tetragonal Ir3 Pa1 (#123), substitutional ruthenium impurity at the iridium site (Ru<sub>Ir</sub>) (site 2 of 2), doped at 1 in 24, biaxially strained by +2.4% in the (001) plane / DFT (PBEsol) / a: 4.134 Å / lattice parameter c: 3.954 Å / average distance from the dopant site to its 12 nearest neighbors: 2.875 Å / relative change in mean atomic volume: -0.031 %
cubic Al3 In1 N4 (#215), substitutional zinc impurity at the indium site (Zn<sub>In</sub>), on 1 of 4 sublattice sites / DFT (PBE) / a: 4.534 Å / average distance from the dopant site to its 4 nearest neighbors: 2.036 Å / relative change in mean atomic volume: -1.572 %